DFT results

When an In atom (with a share of the trapped electrons; neighbours O at 2.06, 2.08 and 2.15 Å; nearest metal In at 2.77 Å; 2.06 Å from the defect) at an O vacancy holding one H (charge -1; as H on metal; the missing O was bonded to 2 In and 1 Zn; nearest metals In at 2.1 Å, In at 2.1 Å, Zn at 2.2 Å, Zn at 2.7 Å and Zn at 3.6 Å) in a-InGaZnO₄ at a low density of 4.75 g/cm³ is calculated with HSE06 ΔSCF on r²SCAN geometries (remark: not checked against measurements; a learned potential made the glass; metals trap two of the electrons, and in HSE06 such forms are almost never as stable as charge +1; without the cell's charged background, about 0.2 eV higher per unit of positive charge), the In 3d core-level shift (CLS) from the mean In binding energy in the pristine film is -0.10 eV.